Computed values

compound & space group & case & method & result \\
\hline
O$_{22}$P$_{6}$PtSb$_{2}$ & #148 & (0001) surface plane & band alignment in G0W0 (on r2SCAN's bands) & ionisation energy by G0W0 12.01 eV; electron affinity by G0W0 at the most stable face 8.18 eV \\
C$_{9}$F$_{2}$KNb$_{2}$Sc$_{4}$Zr$_{4}$ & #160 & - & r2SCAN+rVV10 & formation energy -1.26 eV/atom \\